r²SCAN gives a normal Si-Si bond with an extra F atom near the interface of SiO<sub>2</sub> on the (001) face of Si<sub>0.5</sub>Ge<sub>0.5</sub> strained to Si (at a depth of 1.6 Å in the Si<sub>0.5</sub>Ge<sub>0.5</sub> from interface 1) (remark: one site in one model; the passivant doesn't stay bonded at the defect; its depth differs with its charge; not checked against measurements) a binding energy of F relative to a free F atom (positive if bound), charge state 0 before and after binding of 3.76 eV.
HISS gives a Si dangling bond (backed by two Si and one O) with added F near the interface of Al-doped HfO2/SiO2 on Si(001) (at a depth of 0.5 Å in Si, measured from interface 4 between its lower (001) face and SiO<sub>2</sub>) (remark: one site in one model; the site was built around H, so may be tight; a lower structure may be missing; not checked against measurements) a binding energy of F relative to a free F atom (positive if bound), charge state 0 before and after binding of 6.35 eV, a fluorine binding energy referenced to the free atom for a Fermi level at the silicon valence band edge (positive when bound) of 5.96 eV, a binding energy relative to an isolated F atom with the Fermi level at Si midgap (positive = bound) of 6.35 eV and a binding energy relative to an isolated F atom with the Fermi level at the Si conduction band minimum (positive = bound) of 6.35 eV.
HISS predicts that an undercoordinated C site (three Si neighbors, one dangling bond) to which F has been added near the boundary between SiO<sub>2</sub> and 4H-SiC(11-20) (d = 0.9 Å into 4H-SiC from interface 2) (remark: one site in one model; the site was built around H, so may be tight; a lower structure may be missing; the passivant doesn't stay bonded at the defect; the defect moves or rebonds away from this site; its rebonding leaves an atom further out short of a bond; its depth differs with its charge; not checked against measurements) has an E<sub>bind</sub>(F) (isolated-atom reference, exothermic positive, E<sub>F</sub> = E<sub>CBM</sub> of 4H-SiC) of 3.74 eV.
HISS predicts that a near-interface V_O–F defect in the Al<sub>2</sub>SiO<sub>5</sub>/GaN(0001) stack (1.1 Å deep in a-Al<sub>2</sub>SiO<sub>5</sub> on N-face GaN (000-1), interface 2) (remark: one site in one model; a lower structure may be missing; not checked against measurements) has a F BE w.r.t. isolated atom (Fermi level at GaN VB maximum, positive = bound) of 3.43 eV and an E<sub>bind</sub>(F) (isolated-atom reference, exothermic positive, E<sub>F</sub> at midgap of GaN) of 5.46 eV.
HISS predicts that substitutional nitrogen (N_O) with additional fluorine near the a-HfO<sub>2</sub>/a-In<sub>2</sub>O<sub>3</sub> heterointerface (a-In<sub>2</sub>O<sub>3</sub> side of interface 1, d = 2.3 Å) (remark: one site in one model; includes a wider rearrangement of the stack; its depth differs with its charge; not checked against measurements) has a binding energy of F relative to a free F atom (positive if bound), charge state +5 before and after binding of 4.22 eV.
HSE gives an O vacancy with added F near the interface of Si4O5N2 on Si(001) (0.6 Å into the Si from interface 2) (remark: one site in one model; a nearby site is lower; a lower state of another sort isn't counted; not checked against measurements) a binding energy of F relative to a free F atom (positive if bound), charge state 0 before and after binding of 4.15 eV, a fluorine binding energy referenced to the free atom for a Fermi level at the silicon valence band edge (positive when bound) of 4.66 eV, a binding energy relative to an isolated F atom with the Fermi level at Si midgap (positive = bound) of 4.15 eV and a binding energy relative to an isolated F atom with the Fermi level at the Si conduction band minimum (positive = bound) of 4.35 eV.
HSE predicts that substitutional nitrogen (N_O) with additional fluorine near the a-SiO<sub>2</sub>/a-InGaZnO<sub>4</sub> heterointerface (a-InGaZnO<sub>4</sub> side of interface 1, d = 6.5 Å) (remark: one site in one model; its depth differs with its charge; not checked against measurements) has a binding energy of F relative to a free F atom (positive if bound), charge state -1 before and after binding of 2.66 eV and a binding energy E<sub>b</sub> referenced to an isolated F atom, positive for a bound state, for the Fermi level at the conduction band minimum of amorphous InGaZnO<sub>4</sub> of 3.66 eV.
HSE gives an O vacancy with added F near the interface of amorphous La2O3 on amorphous HfO2 (0.5 Å into the amorphous HfO2 from interface 1) (remark: one site in one model; not checked against measurements) a binding energy of F relative to a free F atom (positive if bound), charge state +1 before and after binding of 6.75 eV and a binding energy E<sub>b</sub> referenced to an isolated F atom, positive for a bound state, for the Fermi level at the conduction band minimum of amorphous La<sub>2</sub>O<sub>3</sub> of 4.90 eV.
HSE predicts that an O vacancy with added F near the interface of amorphous Hf0.5Zr0.5O2 on amorphous SiO2 (0.3 Å into the amorphous Hf0.5Zr0.5O2 from interface 1) (remark: one site in one model; a lower structure may be missing; not checked against measurements) has a F binding energy with E<sub>F</sub> at the valence band edge of a-Hf<sub>0.5</sub>Zr<sub>0.5</sub>O<sub>2</sub> (free-atom reference, positive = bound) of 2.80 eV and an E<sub>b</sub>(F) at E<sub>F</sub> = midgap of a-Hf<sub>0.5</sub>Zr<sub>0.5</sub>O<sub>2</sub> (vs. free F atom, E<sub>b</sub> > 0 means bound) of 5.45 eV.
HSE gives a near-interface V_O–F defect in the Al<sub>2</sub>O<sub>3</sub>/In<sub>0.5</sub>Ga<sub>0.5</sub>As(110) stack (0.3 Å from Al<sub>2</sub>O<sub>3</sub>/In<sub>0.5</sub>Ga<sub>0.5</sub>As interface 1 on the upper (110) face of In<sub>0.5</sub>Ga<sub>0.5</sub>As, within the amorphous Al<sub>2</sub>O<sub>3</sub>) (remark: one site in one model; includes a wider rearrangement of the stack; the carrier is trapped on other atoms nearby; not checked against measurements) a binding energy of F relative to a free F atom (positive if bound), charge state +1 before and after binding of 4.58 eV.